Calculated properties

Calculations on the Fe interstitial (Fe<sub>i</sub>) in monoclinic HfO<sub>2</sub> (No. 14) (charge +3, spin 3/2, about Ci symmetry, nucleus: O with 1 Fe at 1.81 Å and 3 Hf at 2.19 to 2.29 Å, 1.81 Å from the atom with the most spin, mean of 2 alike) with r2SCAN on HSE06 geometries yield an eQV_zz/h at the ¹⁷O nucleus of -3.26 MHz and an atomic spin population (Voronoi partitioning) of 0.092 electrons.
Calculations on a pair made of C substituting for Al and the H interstitial (C<sub>Al</sub>–H<sub>i</sub>) in corundum (Al<sub>2</sub>O<sub>3</sub>) (charge -1, spin 1/2, about C1 symmetry, nucleus: O with 1 C at 1.42 Å and 3 Al at 1.93 to 2.02 Å, 1.42 Å from the atom with the most spin) with r2SCAN on HSE06 geometries (remark: this charge is never the stable one) yield an eQV_zz/h at the ¹⁷O nucleus of -7.75 MHz and an atomic spin population (Voronoi partitioning) of 0.059 electrons.